Compound, Symmetry, Functional, Wavelength (dip in reflectance) [nm], Reflectance (dip in reflectance) [%]
YMgAgGa, "F4̄3m, #216", r2SCAN, 570, 51
C15 LaRh₂, -, r2SCAN, 480, 50
SrYSi₃, "Cmcm, #63", r2SCAN, 440, 43
NbRu₂Zn, "P4/mmm, #123", r2SCAN, 440, 61
AgMnO₃, "Cmmm, #65", r2SCAN+U, 460, 31
LaNb₂Os₂, "I4/mmm, #139", r2SCAN, 450, 44
LaYNi2P2, P-3m1, r2SCAN, 570, 36
Pd₂AuGe₄, "R3̄m, #166", r2SCAN, 640, 61
Ca3Pt8In, R3m, r2SCAN, 440, 53
AmTc₂O₈, "P3̄m1, #164", r2SCAN+rVV10, 420, 12
MgTi, "Cmme, #67", r2SCAN, 480, 62
Ir₂Zn₅Ga, "Immm, #71", r2SCAN, 440, 43
Y₂Pt₄InGa₃, "P4̄m2, #115", r2SCAN, 400, 36
Ag₄GeSb₃Te₈, "R3̄m, #166", r2SCAN+rVV10, 740, 57
Sr₂Ag₃ZnGe₄, "P4̄m2, #115", r2SCAN, 560, 36
TaCo₄Al₃, "I4/mmm, #139", r2SCAN, 560, 44
LaBe13, Fm-3c, r2SCAN, 520, 44
Ti₂CO, "I4₁/amd, #141", r2SCAN, 400, 20
CuZnTe₂, "R3m, #160", r2SCAN+rVV10, 610, 3
MoGaGe, "Fdd2, #43", r2SCAN, 440, 42
SrCa₂Zn₂Si₂, "R3̄m, #166", r2SCAN+rVV10, 720, 38
YMgRh4Al2, P4/mmm, r2SCAN, 460, 41
MgTiRuRh, "F4̄3m, #216", r2SCAN, 620, 46
BaMg₆Zn₂, "P4/mmm, #123", r2SCAN, 610, 71